With PBE, we obtain for WCO (C2/m, no. 12) a volume of 9.6 Å³ per atom.
Calculations on BaPbTi2O6 (P4/mmm) with AM05 yield a volume of 12.4 Å³ per atom.